Simulation summary

Formula  Symmetry  Case  Theory  Remark  Result
amorphous InGaZnO_x (In/Ga/Zn molar ratio 3/2/1)  -  In atom (with a share of the trapped electrons; neighbours O at 2.13, 2.21, 2.41 and 2.52 Å; nearest metal In at 2.87 Å; 5.37 Å from the defect) at interstitial H (charge -1; as a hydroxyl; nearest metals Ga at 2.3 Å, Zn at 2.6 Å, In at 2.7 Å, Ga at 2.7 Å and Ga at 3.0 Å)  HSE06 ΔSCF on r2SCAN geometries  not checked against measurements; a learned potential made the glass; it may ionize in a larger cell; metals trap two of the electrons, and in HSE06 such forms are almost never as stable as charge +1; without the cell's charged background, about 0.2 eV higher per unit of positive charge  core-level In 3d binding-energy shift (relative to its element's mean in the defect-free film) -0.46 eV
otherwise Cl-covered Ge(001)-2×1  -  reaction SnCl2(g) → SnCl2* (addition to dangling bonds; the Sn atom bridges the two sites) at the two atoms of one dimer (bare Ge and bare Ge), 2.56 nm² cell  r2SCAN+rVV10  -  zero-point correction to the reaction energy (from the separated reactants to the product) 0.04 eV
β-Si₃N₄(0001) surface with 6.0 Si-H and 6.0 NH groups per nm²  -  etch step (*N)2(*NH)SiH + HF(g) + H2O(g) → (*N)2SiHF···*NH2 + H2O(g) (HF adding across the Si-N back bond (to *NH), with H2O as the proton's relay), cell area 1.50 nm²  r2SCAN+rVV10  -  length of the new Si-F bond in the product 1.68 Å; length of the new N-H bond in the product 1.02 Å
gaseous InMe(hfac)  -  name: (hexafluoroacetylacetonato)(methyl)indium  G0W0@ωB97X-D3(BJ)//ωB97X-D3(BJ)  not checked against measurements  binding energy of occupied level 31 (counted from the highest, with levels of like energy grouped) 32.8 eV; binding energy of occupied level 32 (counted from the highest, with levels of like energy grouped) 38.5 eV; binding energy of occupied level 33 (counted from the highest, with levels of like energy grouped) 41.0 eV
the gas-phase ligand exchange Ni(tmeda)Cl2 + Al(CH3)3 → Ni(tmeda)(CH3)Cl + Al(CH3)2Cl  -  tmeda: tetramethylethylenediamine  r2SCAN-D4//ωB97X-D3(BJ)  not checked against measurements; a ground state's spin is unsure  reaction enthalpy at 298 K 23.4 kJ/mol
cubic SrTiO3 (Pm-3m) with F on 2.08% of the O sites (1.0×10²¹ cm⁻³)  -  periodic array of neutral dopants, at the undoped r2SCAN lattice, no spin-orbit coupling  r²SCAN  the same calculation in HSE06 missed its lab check; forms that distort the whole host were lower  optical effective mass (undoped host with as many electrons in rigid bands) 0.737 m_e; unscreened plasma energy (undoped host with as many electrons in rigid bands) 1.40 eV
surface reaction SiH₄(ads) → SiH₃(ads) + H(ads) on Ni/Si-terminated NiSi(111) initially covered with CH₂CHCH₂ at 1.7 per nm²  -  supercell area of 1.16 nm²  rev-vdW-DF2  this method missed its lab check on clean surfaces' barriers; it binds differently on the clean surface; the clean surface's value is doubtful  energy of the transition state less that on the clean surface, both relative to the gas -0.10 eV
the reaction SiH(CH3)3* → Si(CH3)3* + H* on Ni(111)  -  -  harmonic transition-state theory on rev-vdW-DF2  this method missed its lab check on barriers; the path may rise further; it probably has a faster way to split; only an estimate, as no saddle converged  log10 of the forward rate constant in s⁻¹ (200 °C) 9.2; log10 of the forward rate constant in s⁻¹ (300 °C) 9.6; log10 of the forward rate constant in s⁻¹ (400 °C) 9.9; log10 of the backward rate constant in s⁻¹ (300 °C, per site at unit coverages) 1.1; log10 of the reaction probability per collision from the gas (300 °C) -2.1
iridium (Ir)  No. 225  solute element W at the (111)-oriented free surface, W substituting for a mid-terrace surface Ir atom on unreconstructed vicinal (332), close-packed B-type steps (triangular microfacet), terrace width 12.5 Å, one W per 8.1 Å of step  PBEsol  converged only to about 0.04 eV  change in the work function from the clean surface's 0.12 eV
gaseous LaCl3(py)  -  name: trichloro(pyridine)lanthanum  PBE0-D3(BJ)//ωB97X-D3(BJ)  not checked against measurements  vertical ionization energy 9.88 eV; adiabatic ionization energy 9.19 eV; vertical electron affinity 0.96 eV; adiabatic electron affinity 1.52 eV; anion vertical detachment energy 1.91 eV
bare Cu(100)  -  ordered monolayer of the alcohol C18H38O (R-OH → RO* + ½ H2, R = octadecyl), 3.94 molecules per nm², 1 per cell  BEEF-vdW on rev-vdW-DF2 geometries  not checked against measurements  reaction energy per molecule (from the uncoated surface and the gas, negative if favourable) -1.25 eV; work function of the uncoated surface 4.73 eV
MgZnO₂ in space group Pmc2₁ doped to 2.6×10²¹ cm⁻³ with Zr on the Zn sublattice (12.5% of sites)  -  neutral dopants arranged periodically in an ordered alloy, fixed undoped r2SCAN cell, without spin-orbit interaction  HSE06 on r2SCAN geometries  not checked against measurements; the host is distorted throughout the cell; one dopant per cell can't show mixed charge states  number of free carriers per dopant in the host's bands 0.00
baddeleyite-type hafnium oxide  -  La_Hf–Zr_Hf pair, charge 0, spin 1/2, about C1 symmetry, nucleus: Hf with 7 O at 2.00 to 2.29 Å, 2.1 Å from the atom with the most spin  DD-PBE0 on HSE06 geometries  the isotropic part lacks core polarization  isotropic ¹⁷⁷Hf hyperfine coupling a -22.5 MHz; axial ¹⁷⁷Hf hyperfine coupling b (A∥ = a + 2b) -1.11 MHz
monoclinic zirconia  No. 14  Ga_Zr–Ga_Zr pair, charge -1, spin 1/2, about C1 symmetry, nucleus: Ga with 6 O at 1.93 to 2.07 Å, part of the defect, 1.98 Å from the atom with the most spin  DD-PBE0 on HSE06 geometries  this charge is never the stable one; the isotropic part lacks core polarization  isotropic ⁶⁹Ga hyperfine coupling a -71.1 MHz; axial ⁶⁹Ga hyperfine coupling b (A∥ = a + 2b) -0.69 MHz
gaseous Mn(CF3)(CO)4  -  name: tetracarbonyl(trifluoromethyl)manganese  ωB97M-V//ωB97X-D3(BJ)  not checked against measurements; far from the other functionals  vertical electron affinity 1.46 eV; adiabatic electron affinity 2.30 eV
gas-phase reaction SiH(CH₃)₃ + HBr → SiHBr(CH₃)₂ + CH₄  -  -  transition-state theory with Eckart tunneling on ωB97M-V//ωB97X-D3(BJ)  this method missed its lab check on rates  log10 of the reaction probability per collision (100 °C, high-pressure limit) -23.1; log10 of the reaction probability per collision (200 °C, high-pressure limit) -19.0; log10 of the reaction probability per collision (300 °C, high-pressure limit) -16.3; log10 of the reaction probability per collision (400 °C, high-pressure limit) -14.5
an O vacancy with added 2 F near the interface of amorphous SiO2 on β-Ga2O3(-201)  -  1.0 Å into the β-Ga2O3 from interface 1  HSE06  one site in one model; not checked against measurements  passivation reaction energy (negative if exothermic) exchanging atoms with F2 molecules (Fermi level at mid-gap of β-Ga2O3) -6.13 eV; passivation reaction energy (negative if exothermic) from 2 HF, releasing H2 (Fermi level at mid-gap of β-Ga2O3) -0.32 eV
gaseous SiCpF2  -  name: (cyclopentadienyl)difluorosilicon  binary-encounter-Bethe (BEB) theory on G0W0 levels//ωB97X-D3(BJ)  not checked against measurements  electron-impact ionization rate coefficient (Maxwellian electrons, kT = 2 eV) 4.5e-16 m³/s; electron-impact ionization rate coefficient (Maxwellian electrons, kT = 3 eV) 3.3e-15 m³/s; electron-impact ionization rate coefficient (Maxwellian electrons, kT = 5 eV) 2.1e-14 m³/s; electron-impact ionization rate coefficient (Maxwellian electrons, kT = 10 eV) 1.1e-13 m³/s
HfSiO4  I41/amd  P on Si's site next to a vacancy of Si, charge 0, spin 1/2, about C1 symmetry, nucleus: P with 4 O at 1.54 to 1.55 Å, part of the defect, 4.4 Å from the atom with the most spin  r2SCAN on HSE06 geometries  the isotropic part lacks core polarization  isotropic ³¹P hyperfine coupling a -0.35 MHz; axial ³¹P hyperfine coupling b (A∥ = a + 2b) 0.44 MHz
4H-silicon carbide  -  Be_Si–Sc_Si pair, 4H polytype, charge -1, on the Si site with 4 C at 1.88 to 1.89 Å, atom: C with 1 Be at 1.77 Å, 2 Si at 1.87 to 1.88 Å and 1 Sc at 2.21 Å, 1.8 Å from the defect  r2SCAN ΔSCF  such values missed their lab check; HSE06 may give another structure  initial-state part of the C 1s shift (relative to the same site in the perfect crystal) 0.35 eV
α-cristobalite SiO₂(101) surface with 4.9 single silanol groups per nm²  -  band of the bend of OH bonded to Si (mixed with the Si-O stretch of OH bonded to Si; motion of the slab's own bonds; the lower in wavenumber of 2 such; 2 modes per cell) at the reacting site before the step O-HfCl3* + Me2NNH2 → O-HfCl2(NHNMe2)* + HCl (earlier: HfCl4 binds at O-H and loses Cl as HCl), 1.6 nm² surface cell  r2SCAN+rVV10  less sure, as it couples to atoms that were held  share of the named motion in the band 62 %
ditantalum nitride (Ta₂N)  No. 164  molybdenum atoms randomly occupying tantalum lattice sites, 12.1 defects per 100 lattice sites, i.e. 18% of the Ta sublattice  PBEsol  -  root-mean-square displacement of the atoms from their lattice sites 0.05 Å; largest principal strain against the perfect crystal at equal volume (in any cell, uncertain by up to 2 points) 0.2 %
pristine Au(111)  -  ordered monolayer of the alcohol C18H38O (R-OH → RO* + ½ H2, R = octadecyl)  rev-vdW-DF2  not checked against measurements; without the herringbone reconstruction; a small difference, which magnifies errors  reaction energy per added molecule (on going from 3.92 to 4.58 per nm², negative if favourable) -0.8 eV; reaction energy per added molecule (on going from 4.58 to 5.49 per nm², negative if favourable) -0.6 eV
Ru substituting for Co at the coincidence interface of Si-terminated CoSi₂(111) with two sheets of graphene  -  substituting for Co 2.4 Å from the interface plane, one solute atom per 1.10 nm², matched at 3:7 surface cells, rotated by 10.9°, graphene strained by 0.1% and 0.1%  r2SCAN+rVV10  not checked against measurements; an idealized interface, with no sites tried inside the graphene  segregation energy from a substitutional site in bulk CoSi2 (negative if bound) -0.50 eV